Simulation summary

IrH(PF<sub>3</sub>)<sub>4</sub>···CH<sub>3</sub> pre-reaction complex for gas-phase abstraction leading to Ir(PF<sub>3</sub>)<sub>4</sub> + CH<sub>4</sub>, spin multiplicity 2 by ωB97X-D3(BJ) → Ir–H distance (bond broken in the reaction) 1.63 Å, Mayer bond index of the Ir-H bond that the reaction cleaves 0.71, separation of the carbon and hydrogen atoms between which the reaction forms a bond 2.63 Å, C-H Mayer bond order (bond formed by the reaction) 0.00